crystal	space group	theory	remark	E_onset (α = 10 μm⁻¹) [eV]
TlCrBF6	P1	HSE06	doubtful: the result may have an error that comes from the set-up or the analysis	6.457